DFT results

Crystal  Symmetry  Case  Method  Result
Gd2CoGe2 (gadolinium cobalt germanide)  C2/m, no. 12  (001) surface plane, Gd-terminated, with Ge beneath  r2SCAN meta-GGA  outer atoms move out from slab middle (Gd) -0.04 Å
Ge2Se3  R-3m  (01-111) surface, ending in Se over Ge  r²SCAN+rVV10  outer atoms move out from slab middle (Se) -0.08 Å
BiSc3S6 (bismuth scandium sulfide)  P21/m, no. 11  (001) surface plane, Sc-terminated, with S beneath  r2SCAN meta-GGA  outer atoms move out from slab middle (Sc) -0.51 Å
potassium metavanadate (KVO3)  Pbcm, no. 57  (120) surface plane, O-terminated, with O and O beneath  r2SCAN meta-GGA  outer atoms move out from slab middle (O) -0.16 Å